DFT results

formula & space group & case & theory & remark & result \\
\hline
pristine Mo(110) & - & reaction C2F3O* → CF3* + CO* at a full inhibitor layer of CF3COOH (bound by CF3COOH → C2OF3* + O* + ½ H2; 3.9 per nm²), 1.54 nm² cell & transition-state theory on rev-vdW-DF2//r2SCAN+rVV10 & r2SCAN+rVV10 missed its lab check on layers' densities and losses; the products may lie far above their lowest places & log10 k_r (reverse reaction, k_r in s⁻¹) at 250 °C 9.2 \\
gas-phase reaction BiH2(NMe2) → BiH + HNMe2 & - & - & ωB97M(2)//PBE0-D3(BJ) & not checked against measurements; spin-orbit coupling is treated only roughly & ΔrH(298 K) -16.8 kJ/mol \\
Langmuir–Hinshelwood step IrCl(CO)3* + AlH2* → Ir(CO)3* + AlH2Cl* on Ir(111) & - & - & RPBE//rev-vdW-DF2 & a bond is so stretched that an adsorbate may be little more than its pieces & activation energy relative to the separately adsorbed reactants 0.35 eV \\
TaN & P-6m2, hexagonal & WC-type structure, under a constant hydrostatic pressure of 4 GPa, in tension along [2-1-10], other stresses relaxed, stress and strain counted from the hydrostatic state & r2SCAN & - & Cauchy stress at 1% tensile strain 5.93 GPa; Cauchy stress at 2.5% tensile strain 14.4 GPa; Cauchy stress at 5% tensile strain 27.4 GPa; Cauchy stress at 7.5% tensile strain 38.0 GPa; Cauchy stress at 10% tensile strain 47.0 GPa; Cauchy stress at 12.5% tensile strain 54.3 GPa \\
diamond cubic Si & - & Li(i)–V(Si) pair, charge +1, spin 1, about Cs symmetry, nucleus: Si with 4 Si at 2.35 to 2.36 Å, 3.65 Å from the atom with the most spin, mean of 2 alike & HSE06 & - & spin density integrated over the atom's Voronoi cell 0.033 electrons; PAW-sphere s spin population of the atom 0.002 electrons; atomic p spin population ρ_p (PAW sphere) 0.013 electrons; atomic d spin population ρ_d (PAW sphere) 0.001 electrons \\
NiAs-type BiRh & - & r2SCAN structure & HSE06 + Boltzmann transport with a constant relaxation time & the same calculation in r2SCAN missed its lab check on Hall coefficients for a constant mean free path; the lattice has imaginary phonons at 295 K in one or more functionals; the mean Hall coefficient's sign depends on the scattering that is assumed & ordinary Hall coefficient R_0 at 295 K in a weak field parallel to a (negative for electron-like carriers) 0.450 ×10⁻¹⁰ m³/C; low-field ordinary Hall coefficient R_H at 295 K for B ∥ c 0.932 ×10⁻¹⁰ m³/C; ordinary Hall coefficient R_0 in the weak-field limit at 295 K, averaged over directions (negative for electron-like carriers) 0.610 ×10⁻¹⁰ m³/C \\
SiMe3(NMe2) adsorbed on Ge(100)-(2×1), with one OH and one H on each dimer, and every OH on the same side of the row & - & coverage 0.78 per nm², intact & r2SCAN+rVV10 & not checked against measurements & adsorbate binding energy E_b (more negative = stronger binding) -0.84 eV \\
ZrO2 in the monoclinic P21/c phase with cation-site fractions of 3.12% Gd and 3.12% Sc and a compensating O-site vacancy fraction of 1.56% & - & stress-free, one quasi-random Zr30GdScO63 cell & HSE06 on r2SCAN+rVV10 geometries & not checked against measurements; 4f levels left out & calculated band gap (counting any defect levels) 5.12 eV \\
2H-MoS2 & - & V(S)–C(S) pair, 2H polytype, at the measured lattice, charge -2, C3v symmetry, local vibrational mode: the highest of 2, 2-fold degenerate & PBEsol & - & ν_harm 702 1/cm \\
a shorted capacitor of tetragonal (P4mm) PbTiO3 (001) between SrO-ended SrRuO3(001) electrodes & - & 17 cation planes thick, ending in TiO2, cubic perovskite SrRuO3 strained to fit the film, abrupt single-domain model, with Zr in place of all the outermost cations at its top interface, polarized toward the top interface & r2SCAN+rVV10 & not checked against measurements; a band edge is near the Fermi level in r2SCAN+rVV10, so carriers may spill into the film & normalized out-of-plane polarization P/P_bulk in the middle of the film 69 % \\
Cu2O(100) with 5.6 bridging OH/nm² (model of native copper oxide) & - & reaction O-H* + Mo(NMe2)4 → O-Mo(NMe2)3* + HNMe2 (Mo(NMe2)4 = tetrakis(dimethylamido)molybdenum), 1.43 nm² cell, gas at 10 Pa & transition-state theory on rev-vdW-DF2//r2SCAN+rVV10 & this method missed its lab check on sticking probabilities & Arrhenius E_a of the reaction from the adsorbed state at 250 °C 0.38 eV; log10 k_fwd (k_fwd in s⁻¹, adsorbed reactant) at 250 °C 7.0; log10 k_r (reverse reaction, k_r in s⁻¹) at 250 °C 4.7; log10 of the reaction probability per impingement at T = 250 °C -3.4 \\
BaGaGe & P63/mmc & r2SCAN structure & r2SCAN+SOC + Boltzmann transport with a constant relaxation time & the same calculation in r2SCAN missed its lab check on Hall coefficients for a constant mean free path; a component's sign depends on the scattering that is assumed & ordinary Hall coefficient R_0 at 295 K in a weak field parallel to a (negative for electron-like carriers) 0.977 ×10⁻¹⁰ m³/C; low-field ordinary Hall coefficient R_H at 295 K for B ∥ c -14.4 ×10⁻¹⁰ m³/C; ordinary Hall coefficient R_0 in the weak-field limit at 295 K, averaged over directions (negative for electron-like carriers) -4.13 ×10⁻¹⁰ m³/C \\